First-principles data

Q: What does BEEF-vdW give for Hf5N4(100) surface in I4/m (3.5 Å film) (remark: doubtful: it includes the strain energy of another functional's geometry)?
A: The surface energy σ is 2.20 J m-2.

Q: What does PBEsol give for AlCu2Co(010) surface in C2/m (4.0 Å film) (remark: doubtful)?
A: The surface energy σ is 2.19 J m-2.

Q: What does HISS give for NbRuO4(110) surface in I41md (9.6 Å film) (remark: doubtful: it includes the strain energy of another functional's geometry)?
A: The surface energy σ is 1.38 J m-2.

Q: What does PBEsol give for FeZr2Sc(110) surface in Pnma (7.7 Å film)?
A: The surface energy σ is 1.86 J m-2.

Q: What does HSE06 give for FeCa2N2(001) surface in C2/m (16.9 Å film) (remark: not the ground state; doubtful: it includes the strain energy of another functional's geometry)?
A: The surface energy σ is 1.30 J m-2.

Task: estimate the HSE06 result for the (100) surface of Zn2SnGeAs4 in I-4 (11.5 Å film).
Answer: surface energy σ 0.87 J m-2

Task: estimate the r2SCAN result for the (010) surface of SrCa2In2Ge in Cmcm (11.7 Å film).
Answer: surface energy σ 0.44 J m-2

Q: What does HSE06 give for Ni8Pt(100) surface in I4/mmm (3.7 Å film) (remark: doubtful: it includes the strain energy of another functional's geometry)?
A: The surface energy σ is 1.49 J m-2.

Task: estimate the r2SCAN result for the (010) surface of PdIn2 in Fddd (4.9 Å film).
Answer: surface energy σ 0.84 J m-2

Task: estimate the LDA result for the (110) surface of GeTe2 in I-42d (10.3 Å film) (remark: doubtful: it includes the strain energy of another functional's geometry).
Answer: surface energy σ 0.44 J m-2

Task: estimate the r2SCAN result for the (001) surface of Sr2P in Fd-3m (6.2 Å film).
Answer: surface energy σ 0.44 J m-2

Task: estimate the PBEsol result for the (110) surface of Y2AuP2O in C2/m (3.8 Å film).
Answer: surface energy σ 1.05 J m-2

Q: What does r2SCAN give for Al8Au(001) surface in I4/mmm (4.0 Å film)?
A: The surface energy σ is 1.01 J m-2.

Q: What does WC give for MoW6(001) surface in I4/mmm (11.0 Å film) (remark: doubtful: it includes the strain energy of another functional's geometry)?
A: The surface energy σ is 4.44 J m-2.

Q: What does SevenNet-0 (machine-learned potential) give for RuSbP(110) surface in Pmn21 (10.6 Å film)?
A: The surface energy σ is 0.53 J m-2.

Task: estimate the PBEsol result for SnCu3(10-10) surface in P63/mmc (14.3 Å film).
Answer: surface energy σ 1.07 J m-2

Task: estimate the PBEsol result for Lu2S2Te(010) surface in Immm (5.2 Å film).
Answer: surface energy σ 0.41 J m-2

Q: What does vdW-DF2 give for GaSiO3(11-20) surface in P-31m (9.4 Å film) (remark: doubtful: it includes the strain energy of another functional's geometry)?
A: The surface energy σ is 1.03 J m-2.

Q: What does HSE06 give for Cu3Ba2Se2O2(100) surface in I4/mmm (8.0 Å film) (remark: doubtful: it includes the strain energy of another functional's geometry)?
A: The surface energy σ is 0.62 J m-2.

Task: estimate the HSE12 result for CaRbCO3F(11-20) surface in P-6m2 (7.7 Å film) (remark: doubtful: it includes the strain energy of another functional's geometry).
Answer: surface energy σ 0.44 J m-2

Q: What does OFR2 give for AlZnPd2Sr(100) surface in I-4m2 (8.3 Å film) (remark: doubtful: it includes the strain energy of another functional's geometry)?
A: The surface energy σ is 1.07 J m-2.

Q: What does r2SCAN give for the (11-20) surface of ZrTa2SiC4 in P3m1 (8.4 Å film) (remark: doubtful: it includes the strain energy of another functional's geometry)?
A: The surface energy σ is 1.69 J m-2.

Q: What does r2SCAN+SOC give for BiAgBa(11-20) surface in P-6m2 (9.7 Å film) (remark: doubtful: it includes the strain energy of another functional's geometry)?
A: The surface energy σ is 0.63 J m-2.

Q: What does MACE-MPA-0+D3(BJ) (machine-learned potential) give for the (010) surface of CsTlTeSe2 in C2/m (5.4 Å film)?
A: The surface energy σ is 0.24 J m-2.

Task: estimate the r2SCAN result for Sc4BBr3Cl2(010) surface in C2/m (3.6 Å film).
Answer: surface energy σ 0.74 J m-2

Task: estimate the TM result for the (110) surface of MgRh3In2 in P4/mmm (4.5 Å film) (remark: doubtful: it includes the strain energy of another functional's geometry).
Answer: surface energy σ 1.82 J m-2

Task: estimate the PBEsol result for barium hexafluorosilicate(11-20) surface in R-3m (3.6 Å film).
Answer: surface energy σ 0.28 J m-2

Task: estimate the HSE06 result for dimagnesium carbide(111) surface in Fm-3m (18.8 Å film).
Answer: surface energy σ 0.95 J m-2

Q: What does HSE06 give for AgAuPdCa(100) surface in I-4m2 (4.2 Å film) (remark: doubtful: it includes the strain energy of another functional's geometry)?
A: The surface energy σ is 0.78 J m-2.

Task: estimate the PET-OMAD-S (machine-learned potential) result for the (11-20) surface of Mg2Cd3Te5 in R3m (4.6 Å film).
Answer: surface energy σ 0.26 J m-2

Task: estimate the PBEsol result for the (100) surface of PtNi6Zn2 in C2/m (3.8 Å film).
Answer: surface energy σ 2.15 J m-2

Q: What does HSE06 give for ZnAu2Y3(110) surface in P4/mmm (12.6 Å film) (remark: doubtful: it includes the strain energy of another functional's geometry)?
A: The surface energy σ is 1.07 J m-2.